Computed values

compound; system; functional; remark; result
SiH₄(ads) on Cl-precovered Mo(110) with an Cl areal density of 5.3 × 10^14 cm⁻²; 1.12 nm² cell; optB88-vdW//rev-vdW-DF2; "the same calculation in rev-vdW-DF2 missed its lab check on clean surfaces; the layer rearranges into a higher form than its reference, and a lower one may exist; it may split as it lands"; adsorption energy E_ads (negative = bound) -1.43 eV
hydroxylated α-Al₂O₃(0001) (15.3 bridging OH per nm²) with adsorbed HCl; coverage 0.73 per nm², intact; r2SCAN+rVV10; "not checked against measurements; at best metastable, as a reacted form is lower in r2SCAN+rVV10"; adsorption energy (negative if bound) -0.50 eV
H2S adsorbed on fluorinated hexagonal La2O3(0001), with 15.0 F per nm²; coverage 0.83 per nm², intact; HSE06-D3//r2SCAN+rVV10; "not checked against measurements; one of several forms of this termination; the surface is metastable, as it has a lower form"; adsorption energy (negative if bound) -0.55 eV
Ti(N(CH3)2)2Cl2 adsorbed on Si-terminated C54-TiSi2(111); -; RPBE//rev-vdW-DF2; the same calculation in rev-vdW-DF2 missed its lab check; "adsorption energy E_ads (negative = bound) 0.17 eV; ΔE_f (vs. Ti(s), CH₄(g), NH₃(g), HCl(g), H₂(g)) 1.21 eV"
N₂H₄ on the 2×1 reconstructed Si(100) surface terminated by one H per dimer atom; coverage 0.85 per nm², intact; RPBE-D3//r2SCAN+rVV10; not checked against measurements; adsorption energy (negative if bound) -0.26 eV
RuCp2 adsorbed on amorphous HfO2 with 6.7 F per nm²; coverage 0.84 per nm², intact; rev-vdW-DF2//r2SCAN+rVV10; "not checked against measurements; one small patch, and a learned potential made the glass; the surface is metastable, as it has a lower form"; adsorption energy (negative if bound) -0.83 eV
TiCl4 adsorbed on N/Ti-terminated TiN(100); -; r2SCAN+rVV10//rev-vdW-DF2; the same calculation in rev-vdW-DF2 missed its lab check; "adsorption energy E_ads (negative = bound) -4.39 eV; formation energy relative to Ti(s), HCl(g) and H₂(g) -9.43 eV"
HNEt2 adsorbed on bare Co(0001); coverage 1.19 per nm², intact; vdW-DF2; the same calculation in r2SCAN+rVV10 missed its lab check; adsorption energy (negative if bound) -0.75 eV
MoCl5 adsorbed on β-Si3N4(0001) with 6.0 OH and 6.0 NH per nm²; coverage 0.67 per nm², intact; ωB97M-V//r2SCAN+rVV10; "not checked against measurements; the surface is metastable, as it has a lower form; a bond of the surface opens"; adsorption energy (negative if bound) -1.57 eV
EtSH adsorbed on amorphous SiO2 with 4.1 Si-CH3 per nm²; coverage 0.69 per nm², intact; CCSD(T)-corrected RPA+rSE//r2SCAN+rVV10; "not checked against measurements; one small patch, and a learned potential made the glass"; adsorption energy (negative if bound) -0.48 eV
Cu(acac)2 adsorbed on Al-terminated θ-CuAl2(001) precovered with 5.5 CH3 per nm²; 1.83 nm² cell, acac: acetylacetonate; RPBE//rev-vdW-DF2; "the same calculation in rev-vdW-DF2 missed its lab check on clean surfaces; a bond is so stretched that an adsorbate may be little more than its pieces; the layer rearranges into a higher form than its reference, and a lower one may exist"; adsorption energy E_ads (negative = bound) 0.24 eV
CF₃CHO adsorbate on Ru(0001); -; r2SCAN+rVV10//rev-vdW-DF2; the same calculation in rev-vdW-DF2 missed its lab check; "adsorption energy E_ads (negative = bound) -1.94 eV; formation energy referenced to gas-phase H₂O, CH₄, HF and H₂ 3.23 eV"
oxygen adatom on a clean iridium (111) surface; coverage 0.98 per nm²; rev-vdW-DF2; the same calculation in r2SCAN+rVV10 missed its lab check; "adsorption energy (negative if bound) -4.98 eV; adsorption energy using one-half the total energy of free O₂ as the zero -1.89 eV"
Mo(CO)₆ on the clean bixbyite In₂O₃(111) surface; coverage 0.56 per nm², intact; r2SCAN+rVV10; "not checked against measurements; the gap nearly closes, so it's sensitive to the cell and method; a bond of the surface opens"; adsorption energy (negative if bound) -1.11 eV
Ti(OiPr)4 adsorbed on Ge(100)-(2×1), with one H on each dimer atom; coverage 0.39 per nm², intact; HSE06-D3//r2SCAN+rVV10; not checked against measurements; adsorption energy (negative if bound) -0.93 eV
Et2Zn on a clean Cu(111) surface; coverage 0.67 per nm², intact; r2SCAN+rVV10; "this method missed its lab check; at best metastable, as a reacted form is lower in r2SCAN+rVV10"; adsorption energy (negative if bound) -1.19 eV